Simulation summary

According to HSE06, As₄Ni₃PdTiZr₂ [Pm] has a theoretical E_gap of 0.00 eV.
According to r²SCAN, 193Ir Mössbauer spectroscopy of IrO₆Ra₂Y [Fm3̄m] has an Ir isomer shift relative to Ir metal of -0.18 mm/s and an Ir quadrupole splitting of 0.00 mm/s.
According to HSE06, Ca₃CrN₈Ta₃ [R3̄m] has a theoretical smallest direct band-gap energy Eg,dir of 1.17 eV.
At the r²SCAN+U level, MgO₁₃P₃V₃ [P2₁] shows a mh* along b of 4.8 m_0 and a hole effective mass at 4° from the a axis of 46 m_0.
At the r²SCAN level, As₃Cu₄La [P4/mmm] shows a colour parameter L* of 71, a CIELAB a* (+ red, − green) of 4, a yellowness (b*) of 5 and a CIELAB chroma C* of 6.
According to HSE06, AsCa₃P [P2₁/c] has a theoretical E_gap of 1.47 eV.
At the r²SCAN level, Ti4AuC3 [P63/mmc] shows a mean atoms-in-molecules (AIM) basin volume for Ti of 8.5 Å3, a mean atoms-in-molecules (AIM) basin volume for Au of 23.8 Å3 and a mean atoms-in-molecules (AIM) basin volume for C of 12.8 Å3.
According to r²SCAN, Ac₂O₅Ru [I4/m] has an electron occupation of the 2p subshell per oxygen atom of 4.7 and an occupied O 2p band center relative to the valence band maximum of -2.40 eV.